First-principles data

RPBE on r2SCAN geometries run on amorphous Cu50Ta50 with one Cu atom replaced by Rh, mean over sites (remark: the same calculation in r2SCAN missed its lab check; a learned potential made the glass; only 2 sites gave a value; sites were chosen for an easy hop of the host's atom) finished: activation energy of the vacancy hop relative to Cu's own (barrier difference less binding) = 0.04 eV